* (CH3)_Se in free-standing monolayer 2H-MoSe2: r²SCAN+rVV10 (remark: the same atoms are lower as another defect; not checked against measurements) formation energy when neutral (from graphite, H2 gas and solid Se) 2.79 eV